First-principles data

La3Pt2Ge3 in Cmcm | r2SCAN | formation energy -1.15 eV per atom
AgF<sub>12</sub>V<sub>2</sub> in P-1 | r2SCAN+rVV10 | shear modulus 10.3 GPa | Young's modulus 26.7 GPa | Poisson ratio 0.30 | density 3.79 g/cm³ | hydrostatic bulk modulus 21.7 GPa | universal anisotropy index 2.2